RbTlFe2I8 (space group C2/m) was studied in r²SCAN+U+rVV10, where its Fe-site μ_spin magnitude (incl. SOC) equals 3.80 Bohr magnetons.
Within DFT (r2SCAN), triclinic V2OsRbO8 (space group P-1) is found to have an Os-site μ_spin magnitude (incl. SOC) of 1.16 Bohr magnetons.